{"compound": "Fr2HCl", "space_group": "R-3m", "system": "Cs(Fr) center, 1 in 14", "method": "DSH", "computed largest energy gap near the Fermi level [eV]": 5.598, "computed E_gap (HOMO-LUMO) [eV]": 5.598}
{"compound": "ordered WS0.5SeTe0.5", "space_group": "P3m1", "system": "Br(Se) center (site 2 of 2), 1 in 8", "method": "HSE06+D3(BJ)", "computed largest energy gap near the Fermi level [eV]": 0.484, "computed E_gap (HOMO-LUMO) [eV]": 0.000}